First-principles data

interstitial O at the interfaces of SiO₂ with both polar surfaces of 4H-SiC, 0.6 Å into the amorphous SiO2 from interface 2, the C face, (000-1), of 4H-SiC against SiO2, bonded to 1 C + 2 Si at charge +2, bonded to 2 Si at charge -2 by TASK (remark: one site in one model; the same calculation in HSE06 missed its lab check) → transition level above valence band of 4H-SiC (0/-2) 2.44 eV